DFT results

Within GGA-PBEsol, randomly distributed substitutional C on Si sites in TiSi₂ (titanium silicide) (Fddd, No. 70) (defect-to-lattice-site ratio 2.9:100, corresponding to 4% of the silicon positions) is found to have a minimum C–C nearest-neighbor distance of 3.06 Å, a smallest separation between any carbon atom and its nearest titanium neighbour of 2.18 Å, a smallest separation between any carbon atom and its nearest silicon neighbour of 1.89 Å, a minimum Ti–Ti nearest-neighbor distance of 2.85 Å, a smallest separation between any titanium atom and its nearest silicon neighbour of 2.40 Å and a minimum Si–Si nearest-neighbor distance of 2.37 Å.
Randomly distributed substitutional C on N sites in ZrN (zirconium nitride) (Fm3̄m, No. 225) (defect-to-lattice-site ratio 5.8:100, corresponding to 12% of the nitrogen positions) was studied in GGA-PBEsol, where its minimum C–C nearest-neighbor distance equals 3.23 Å, its smallest separation between any carbon atom and its nearest nitrogen neighbour equals 3.19 Å, its smallest separation between any carbon atom and its nearest zirconium neighbour equals 2.26 Å, its minimum N–N nearest-neighbor distance equals 3.19 Å, its smallest separation between any nitrogen atom and its nearest zirconium neighbour equals 2.26 Å and its minimum Zr–Zr nearest-neighbor distance equals 3.19 Å.
Randomly placed C vacancies in TiC (Fm-3m) (12.0 per 100 lattice sites, or 24% of the C sites) was studied in GGA-PBEsol, where its minimum C–C nearest-neighbor distance equals 2.98 Å, its smallest separation between any carbon atom and its nearest titanium neighbour equals 2.02 Å and its minimum Ti–Ti nearest-neighbor distance equals 2.86 Å.
Randomly placed interstitial C atoms in CuAl2 (I4/mcm) (6.2 per 100 lattice sites) was studied in GGA-PBEsol, where its minimum C–C nearest-neighbor distance equals 3.19 Å, its smallest separation between any carbon atom and its nearest copper neighbour equals 2.26 Å, its smallest separation between any carbon atom and its nearest aluminum neighbour equals 1.92 Å, its minimum Cu–Cu nearest-neighbor distance equals 2.36 Å, its smallest separation between any copper atom and its nearest aluminum neighbour equals 2.39 Å and its minimum Al–Al nearest-neighbor distance equals 2.55 Å.
Within GGA-PBEsol, randomly distributed C vacancies in WC (tungsten carbide) (P6̄m2, No. 187) (defect-to-lattice-site ratio 2.9:100, corresponding to 6% of the carbon positions) is found to have a minimum C–C nearest-neighbor distance of 2.82 Å, a smallest separation between any carbon atom and its nearest tungsten neighbour of 2.16 Å and a minimum W–W nearest-neighbor distance of 2.79 Å.
amorphous Cu80C20 (melt-quenched) was studied in GGA-PBEsol (remark: some light atoms bonded to each other; not fully relaxed; a learned potential made the glass), where its shortest C–C nearest-neighbor distance equals 1.29 Å, its minimum C–Cu pair distance r_min equals 1.84 Å and its shortest Cu–Cu nearest-neighbor distance equals 2.30 Å.
Randomly distributed C interstitials in NiSi₂ (nickel silicide) (Fm3̄m, No. 225) (2.9 defects per 100 lattice sites) was studied in GGA-PBEsol (remark: many defects may have changed form on relaxing), where its minimum C–C nearest-neighbor distance equals 2.90 Å, its smallest separation between any carbon atom and its nearest nickel neighbour equals 1.88 Å, its smallest separation between any carbon atom and its nearest silicon neighbour equals 1.80 Å, its minimum Ni–Ni nearest-neighbor distance equals 2.69 Å, its smallest separation between any nickel atom and its nearest silicon neighbour equals 2.14 Å and its minimum Si–Si nearest-neighbor distance equals 2.41 Å.